{"formula": "orthorhombic VHfC", "sg": "Pmn21", "xc": "BEEF-vdW", "ΔHf [eV/atom]": -0.49}
{"formula": "tetragonal CuRu2NbMo2", "sg": "P4mm", "xc": "HSE06 hybrid DFT", "ΔHf [eV/atom]": 0.13}